{"formula": "BeCu₂SnTe₄", "sg": "I-4", "xc": "perturbation theory (r2SCAN)", "ε_∞ (AMSET input)": 13.2}
{"formula": "pseudobrookite-type O₅Sc₂Ti", "case": "temperature: 900, bands: hse06, carriers: holes, doping: 19", "xc": "perturbation theory (r2SCAN+U)", "ε_∞ (AMSET input)": 4.4}
{"formula": "kesterite-type copper zinc germanium sulfide", "case": "temperature: 300, bands: hse06, carriers: electrons, doping: 19", "xc": "perturbation theory (r2SCAN)", "ε_∞ (AMSET input)": 8.2}
{"formula": "Ag₂In₂S₅Zn", "sg": "C222₁", "case": "temperature: 900, bands: hse06, carriers: holes, doping: 19", "xc": "perturbation theory (r2SCAN)", "ε_∞ (AMSET input)": 6.4}
{"formula": "Cd3SeS2", "sg": "Fdd2", "xc": "perturbation theory (r2SCAN)", "ε_∞ (AMSET input)": 5.8}
{"formula": "trirutile magnesium antimonate", "xc": "perturbation theory (r2SCAN)", "ε_∞ (AMSET input)": 3.8}
{"formula": "Br₄SnSr", "sg": "C2/m", "xc": "perturbation theory (r2SCAN)", "ε_∞ (AMSET input)": 3.8}
{"formula": "Ga₂GeS", "sg": "I-42d", "xc": "perturbation theory (r2SCAN)", "ε_∞ (AMSET input)": 11.0}
{"formula": "Al2Se3", "sg": "Cc", "xc": "perturbation theory (r2SCAN)", "ε_∞ (AMSET input)": 5.3}
{"formula": "AgAlHg₂Te₄", "sg": "I-42m", "xc": "perturbation theory (r2SCAN)", "ε_∞ (AMSET input)": 10.5}
{"formula": "Bi₂Sr₂Te₅", "sg": "P-3m1", "xc": "perturbation theory (r2SCAN)", "ε_∞ (AMSET input)": 11.8}
{"formula": "HO₈Se₂TlU", "sg": "P2₁/c", "xc": "perturbation theory (r2SCAN)", "ε_∞ (AMSET input)": 3.5}
{"formula": "ilmenite-type zinc metastannate", "xc": "perturbation theory (r2SCAN)", "ε_∞ (AMSET input)": 4.3}
{"formula": "Mg5Te4S", "sg": "I-4", "case": "temperature: 900, bands: hse06, carriers: electrons, doping: 19", "xc": "perturbation theory (r2SCAN)", "ε_∞ (AMSET input)": 4.8}
{"formula": "As₃O₁₂SbW₂", "sg": "Pm", "case": "temperature: 900, bands: hse06, carriers: electrons, doping: 19", "xc": "perturbation theory (r2SCAN)", "ε_∞ (AMSET input)": 4.7}
{"formula": "Cd₄MgS₅", "sg": "I-4", "xc": "perturbation theory (r2SCAN)", "ε_∞ (AMSET input)": 5.0}